Sc3Ti gate electrode on amorphous Al2O3
functional: r²SCAN
remark: a learned potential made the glass
work function of the parted electrode: 3.06 eV
unrelaxed work of separation: 4.55 J/m²

PtGeSe (010) (Pca2_1) contacted by LiGa (100) (Fd-3m)
functional: r²SCAN+rVV10 with HSE06 band edges
remark: this method failed a lab check: a barrier's change between two metals on one substrate
electron barrier: 0.448 eV
hole barrier: 0.450 eV

double-layer As (group no. 64)
functional: r²SCAN+rVV10
work of separation: 0.416 J/m²
shear stiffness: 14.0 GPa/nm
gap between the layers' outermost nuclei: 3.18 Å

ZnS (0001)A (P6_3mc) contacted by Al (111) (Fm-3m)
functional: r²SCAN+rVV10 with HSE06 band edges
remark: this method failed a lab check: a barrier's change between two metals on one substrate
electron barrier: 1.51 eV
hole barrier: 1.93 eV
lab value: Al on ZnS: Schottky barrier for electrons = 0.8 eV (300 K)

P63/mmc C(0001) on Cmcm BaPdS2(110)
functional: r²SCAN+rVV10
shortest distance across: 3.25 Å
interface dipole: 0.725 eV

Rh2Ge on CdZnTe2(001)
functional: r²SCAN with HSE06 band edges
remark: this method failed a lab check: a barrier's change between two contacts on one III–V crystal; this method failed a lab check: a barrier's change between two nitrides or other such compounds on Si or Ge
electron barrier: 0.949 eV
hole barrier: 0.528 eV

Cmcm TlI(010) on P-3m1 Ge2As2Te5(0001)
functional: r²SCAN+rVV10 with HSE06 band edges
valence offset (film less substrate): -0.750 eV
conduction offset (film less substrate): 1.05 eV

ZnSe (110) (F-43m) with a Rb2PbCl6 (110) (Fm-3m) overlayer
functional: r²SCAN+rVV10
work of separation: 0.480 J/m²
shortest distance across: 2.21 Å
interface dipole: 0.620 eV

P63/mmc Tl(10-11) on P-62m SrAs(10-10)
functional: r²SCAN+rVV10
remark: this method failed a lab check: work of separation
work of separation: 0.939 J/m²

WS2 (0001) (P6_3/mmc) with a Ti2AlN (0001) (P6_3/mmc) overlayer
functional: r²SCAN+rVV10
remark: this method failed a lab check: work of separation
work of separation: 1.69 J/m²

TmIn3 (111) (Pm-3m) with a PtCoO2 (0001) (R-3m) overlayer, fit 2
functional: r²SCAN+rVV10
work of separation: 4.75 J/m²
shortest distance across: 2.48 Å
contact potential: 1.24 eV

ZrO2 (110) (polar orthorhombic hafnia structure) covered by AgMg (110)
functional: r²SCAN+rVV10
remark: this method failed a lab check: a work of adhesion's change between two substrates
work of separation: 1.47 J/m²

GaAs (110) (F-43m)/LaCuO2 (01-12) (R-3m) heterostructure, fit 2
functional: r²SCAN+rVV10 with HSE06 band edges
valence offset (film less substrate): 1.21 eV
conduction offset (film less substrate): -1.30 eV

SrZnO2 in Pnma
functional: r²SCAN
net moment: 0.00 μB per atom

HfO2 (010) (Pbca) with a Nb (100) (Im-3m) overlayer
functional: r²SCAN+rVV10
remark: this method failed a lab check: work of separation
work of separation: 2.66 J/m²

FeCo3Al2 in P4/mmm
functional: r²SCAN
volume: 11.4 Å³ per atom